Calculations on gaseous Zr(NMe2)3(OSiH3) (name: tris(dimethylamido)(siloxo)zirconium) with ωB97M-V without VV10//ωB97X-D3(BJ) (remark: not checked against measurements) yield an electronic contribution to the mean static polarizability of 26.7 Å^3.
Calculations on vacancy-mediated migration of Cu in cubic AlSc [Pm-3m] (on the Al sublattice, in a pair with one Al vacancy) with r2SCAN (remark: not checked against measurements) yield a binding energy of the solute–vacancy pair (positive values mean binding) of -0.05 eV.
Calculations on the Mg-Te pair (MgGa–TeP) in cubic gallium(III) phosphide (charge 0, atom: Mg with 3 P at 2.43 Å and 1 Te at 2.72 Å, part of the defect) with HSE06 ΔSCF on r2SCAN geometries (remark: such values missed their lab check, which had only other elements; one k-point can split like atoms by about 0.3 eV; the frozen core may make Mg's shifts 10 to 20% too large) yield a Mg 2p XPS chemical shift vs. Mg on the Ga site (q = -1) of 0.54 eV.
With TASK on r2SCAN geometries, we obtain for crystalline SiGe (F-43m) containing 6.25 S_Si impurities per hundred Si sites (1.5×10²¹ cm⁻³) (ordered alloy, neutral dopants in a periodic supercell, undoped r2SCAN lattice parameters, -43m site symmetry, without SOC) (remark: not checked against measurements; another form is close in energy, and other methods may prefer it; its carriers are neither clearly free nor bound; the conduction band edge is ill-defined) a doping-induced shift of the lowest level of the split conduction band edge of -0.419 eV, a spectral weight (split conduction band edge, lowest level) of 50 %, a doping-induced shift of the second-lowest level of the split conduction band edge of 0.144 eV, a CB-edge spectral weight in the 2nd-lowest split level of 39 %, an energy shift upon doping of the third-lowest level of the split conduction band minimum of 0.770 eV and a spectral weight of the third-lowest split conduction-band-edge level of 8 %.
With r2SCAN ΔSCF on r2SCAN+rVV10 geometries, we obtain for a surface Cu atom (bonded to H and 8 Cu; level with the adsorbate-free surface's top heavy atom; one of 3 alike) beside reacted GeH4 (split into GeH3 (on Cu) and H (on Cu)) on bare Cu(100) (coverage 0.99 per nm²) (remark: its lab check passed, but had no case like this; other products may be lower) a Cu 2p3/2 core-level binding energy (CLBE, Fermi-level reference, aligned to one measured peak) of 932.62 eV, a Cu 2p3/2 core-level shift with respect to the substrate line of -0.19 eV, a Cu 2p3/2 XPS shift due to initial-state effects, measured from the substrate's own peak of -0.43 eV and a core-hole screening contribution to the Cu 2p3/2 BE shift relative to the substrate signal of 0.24 eV.
Calculations on the etch step *GaCl2 + *N + HF(g) + HF(g) → *GaCl2-F + *N-H + HF(g), where F is shared with Ga and Ga (HF splitting its H-F bond over GaCl2 and N, with a second HF as the proton's relay) on GaN(0001) with Cl:Ga(top) = 3:4 (surface area of 1.05 nm² per cell) with rev-vdW-DF2//r2SCAN+rVV10 (remark: not checked against measurements; a better way to the gas may need less; other bonds change too; the polar slab has an unscreened field; the product isn't quite the equation's) yield an E_des of the gaseous product of 0.09 eV.
With r2SCAN with HSE06 band edges, we obtain for Fe on Ge's site in rutile GeO2 [P42/mnm] (remark: such peaks were too low in GaN; this method missed its lab check on levels) an emission maximum assuming radiative electron capture by a center of charge +1 of 2.42 eV.
With r2SCAN, we obtain for the Mo-H pair (Mo_In–H_i) in cubic indium sesquioxide (In site, CN = 6 (O), d_avg = 2.19 Å, M = 1 μB (q = +3), 2 μB (q = +2)) (remark: the pair isn't bound at some charges) a mass-weighted displacement ΔQ between charge states +3 and +2 of 1.85 amu^½ Å and a max. atomic displacement, +3/+2 of 0.18 Å.